First-principles data

[PET-OMat-S+D3(BJ) (machine-learned potential)] In2GaAs3 (space group P21), neutral Ga-on-In antisite defect (site 1 of 2), 24-atom cell, from the pure elements: E_form = -0.12 eV
[HSE12s] Sn3Te2S2 (space group P-1): near-Fermi-level density of states (DOS, window half-width ≈ 0.4 eV) = 0.315 states/eV per atom
[r2SCAN meta-GGA] TiTaMn4 (space group F-43m), substitutional Cr impurity at the Mn site, 1 in 16 (remark: doubtful: the cells may be in different spin or electronic states, so their differences needn't come from the stated change): a = 6.916 Å, ⟨d⟩ from the doped site to its 6 NNs = 2.395 Å, ΔV_atom/V_atom = 3.519 %
[HSE06 hybrid DFT] Rb6Li2Ag4BiSb3 (space group Cm): theoretical E_gap = 1.29 eV